Calculated properties

* Kr (space group #229): LDA (VWN) (remark: doubtful) mh* (harmonic average over directions) 2.719 mₑ
* strontium lanthanum tantalum oxide (Sr2LaTaO6) (space group #12), -2% biaxial strain in the (001) plane: DFT (PBEsol) mh* (harmonic average over directions) 2.829 mₑ, E_strained − E_unstrained 6.732 meV atom⁻¹, mean in-plane normal stress in the tension-positive convention -3.488 GPa
* cadmium mercury sulfide (CdHgS2) (space group #33): r2SCAN meta-GGA mh* (harmonic average over directions) 0.247 mₑ
* Cd2GeSiN4 (space group I-42m): mBJ mh* (harmonic average over directions) 1.753 mₑ